Computed values

1. amorphous InGaZnO4, O atom (bonded to 2 In and 2 Zn; 2.60 Å from the defect) at an O vacancy holding one H (charge -1; as H on metal; the missing O was bonded to 3 In and 1 Zn; nearest metals Zn at 1.6 Å, In at 2.0 Å, In at 2.3 Å, In at 2.5 Å and Ga at 3.6 Å): HSE06 on r²SCAN geometries (remark: such values missed their lab check; a learned potential made the glass; metals trap two of the electrons, and in HSE06 such forms are almost never as stable as charge +1) ¹⁷O C_Q -2.33 MHz